Calculated properties

CaVSi2O6 in C2/c by r2SCAN+U => magnetic moment 0.0 Bohr magnetons per atom
Tl2PbNiO6 in C2 by r2SCAN+U => magnetic moment 0.0 Bohr magnetons per atom